Task: estimate the DFT (r2SCAN) result for InNi₂Sn₂ (space group Pmmn, no. 59).
Answer: mean Bader basin volume (Ni) 14.3 Å³, mean Bader basin volume (In) 18.4 Å³ and mean Bader basin volume (Sn) 21.5 Å³

Task: estimate the DFT (r2SCAN) result for Y2NiSb (space group Amm2).
Answer: reflectance (450 nm) 39 %, reflectance (550 nm) 49 %, reflectance (633 nm) 48 % and reflectance (650 nm) 48 %